When SrPbSe$_2$ in R$\bar{3}$m is calculated with r2SCAN+rVV10, the hole effective mass in the lightest direction is 0.42 mₑ, the m$_h$* along the heaviest direction is 0.44 mₑ, the DOS effective mass m$_d$* for holes is 0.39 mₑ, the splitting between the top two valence bands at the VBM is 0.79 eV, the smallest separation ΔE$_{min}$ to the next band for near-edge hole states is 0.69 eV and the abs(E$_v$↑ − E$_v$↓) is 0.00 eV.
When trigonal CdPtTe₂Cl₂ in P3̄m1 is calculated with r2SCAN+rVV10, the hole effective mass in the lightest direction is 0.79 mₑ, the DOS effective mass m$_d$* for holes is 3.16 mₑ, the splitting between the top two valence bands at the VBM is 0.00 eV, the smallest separation ΔE$_{min}$ to the next band for near-edge hole states is 0.00 eV and the abs(E$_v$↑ − E$_v$↓) is 0.00 eV.
We ran r²SCAN on CaPbS$_2$ in I4$_1$/amd and found that its hole effective mass in the lightest direction is 0.20 mₑ, its m$_h$* along the heaviest direction is 7.51 mₑ, its DOS effective mass m$_d$* for holes is 1.79 mₑ, its splitting between the top two valence bands at the VBM is 0.17 eV, its smallest separation ΔE$_{min}$ to the next band for near-edge hole states is 0.00 eV and its abs(E$_v$↑ − E$_v$↓) is 0.00 eV.